[DFT (r2SCAN)] SnNbMn2 (F-43m): maximum on-site magnetic moment = 3.86 μ_B, net magnetization = 0.93 T, magnitude of the spin polarization at the Fermi level = 51 %
[r²SCAN+U] FeCoLi3O5 (P2_1): maximum on-site magnetic moment = 3.69 μ_B, net magnetization = 0.00 T, energy advantage of parallel spin alignment over the best alternative arrangement = -224 meV per magnetic atom
[DFT (r2SCAN)] Mn5Na5P4N (P4/n): maximum on-site magnetic moment = 3.74 μ_B, net magnetization = 0.00 T
[DFT (r2SCAN)] ReK3H6 (Fm-3m): maximum on-site magnetic moment = 0.68 μ_B, net magnetization = 0.00 T, energy advantage of parallel spin alignment over the best alternative arrangement = -135 meV per magnetic atom
[r²SCAN+rVV10] ScFeCsTe3 (Cmcm): maximum on-site magnetic moment = 3.28 μ_B, net magnetization = 0.00 T, magnitude of the spin polarization at the Fermi level = 0.0 %, energy advantage of parallel spin alignment over the best alternative arrangement = -43.4 meV per magnetic atom
[r²SCAN+rVV10] MoO3H3 (P1): maximum on-site magnetic moment = 0.93 μ_B, net magnetization = 0.00 T
[DFT (r2SCAN)] WCrScO6 (P4_2nm): maximum on-site magnetic moment = 2.38 μ_B, net magnetization = 0.00 T, energy advantage of parallel spin alignment over the best alternative arrangement = -5.5 meV per magnetic atom
[r²SCAN+U] Mn2K2RbF7 (I4/mmm): maximum on-site magnetic moment = 4.22 μ_B, net magnetization = 0.00 T, energy advantage of parallel spin alignment over the best alternative arrangement = -26 meV per magnetic atom
[r²SCAN+U] V3Ba2HP6O22 (P-1) (remark: the magnetic order is undecided): maximum on-site magnetic moment = 1.54 μ_B, net magnetization = 0.16 T, energy advantage of parallel spin alignment over the best alternative arrangement = 0.0 meV per magnetic atom
[r²SCAN+U] ThCrI4Br2 (Immm): maximum on-site magnetic moment = 3.76 μ_B, net magnetization = 0.00 T, energy advantage of parallel spin alignment over the best alternative arrangement = -1 meV per magnetic atom
[r²SCAN+U] Cs2NiPdF6 (P4/mmm): maximum on-site magnetic moment = 1.73 μ_B, net magnetization = 0.00 T, energy advantage of parallel spin alignment over the best alternative arrangement = -192 meV per magnetic atom
[DFT (r2SCAN)] Ca2Ir3Be (R-3m): maximum on-site magnetic moment = 0.20 μ_B, net magnetization = 0.06 T, magnitude of the spin polarization at the Fermi level = 39 %, energy advantage of parallel spin alignment over the best alternative arrangement = -1 meV per magnetic atom
[DFT (r2SCAN)] Sn2Mg2Li2Cs (R-3m): maximum on-site magnetic moment = 0.12 μ_B, net magnetization = 0.04 T, magnitude of the spin polarization at the Fermi level = 59 %, energy advantage of parallel spin alignment over the best alternative arrangement = 22 meV per magnetic atom
[DFT (r2SCAN)] GdRh3PdPb (R3m): maximum on-site magnetic moment = 7.07 μ_B, net magnetization = 0.72 T, magnitude of the spin polarization at the Fermi level = 22 %, energy advantage of parallel spin alignment over the best alternative arrangement = 2 meV per magnetic atom
[r²SCAN+U] PtMnO4 (I4_1md): maximum on-site magnetic moment = 2.54 μ_B, net magnetization = 0.00 T, energy advantage of parallel spin alignment over the best alternative arrangement = -18.1 meV per magnetic atom
[DFT (r2SCAN)] Ni5Sb (C2/m) (remark: the magnetic order is undecided): maximum on-site magnetic moment = 0.50 μ_B, net magnetization = 0.26 T, magnitude of the spin polarization at the Fermi level = 49 %, energy advantage of parallel spin alignment over the best alternative arrangement = 3 meV per magnetic atom
[DFT (r2SCAN)] GaRu4V2As (P4/mmm): maximum on-site magnetic moment = 1.08 μ_B, net magnetization = 0.22 T, magnitude of the spin polarization at the Fermi level = 93 %, energy advantage of parallel spin alignment over the best alternative arrangement = 8 meV per magnetic atom
[DFT (r2SCAN)] Sr2Mn4GeP3 (P4/mmm): maximum on-site magnetic moment = 3.60 μ_B, energy advantage of parallel spin alignment over the best alternative arrangement = -370 meV per magnetic atom
[DFT (r2SCAN)] Bi4FeSe4 (P-3m1): maximum on-site magnetic moment = 3.44 μ_B, net magnetization = 0.00 T, magnitude of the spin polarization at the Fermi level = 0.0 %, energy advantage of parallel spin alignment over the best alternative arrangement = -111.2 meV per magnetic atom
[r²SCAN+U] Cu3CrF12 (C2/c): maximum on-site magnetic moment = 2.10 μ_B, net magnetization = 0.00 T, energy advantage of parallel spin alignment over the best alternative arrangement = -159 meV per magnetic atom
[r²SCAN+U] Mn2LiCl6 (C2/c): maximum on-site magnetic moment = 4.39 μ_B, net magnetization = 0.55 T, magnitude of the spin polarization at the Fermi level = 100 %, energy advantage of parallel spin alignment over the best alternative arrangement = 7 meV per magnetic atom
[DFT (r2SCAN)] RuK2SbO6 (R-3): maximum on-site magnetic moment = 1.38 μ_B, net magnetization = 0.00 T, energy advantage of parallel spin alignment over the best alternative arrangement = -260 meV per magnetic atom
[r²SCAN+U] VCuF8 (P-1): maximum on-site magnetic moment = 1.17 μ_B, net magnetization = 0.00 T, energy advantage of parallel spin alignment over the best alternative arrangement = -119 meV per magnetic atom
[DFT (r2SCAN)] FeMn2LiC (P4/mmm): maximum on-site magnetic moment = 3.43 μ_B, net magnetization = 0.00 T, magnitude of the spin polarization at the Fermi level = 0.0 %, energy advantage of parallel spin alignment over the best alternative arrangement = -22.5 meV per magnetic atom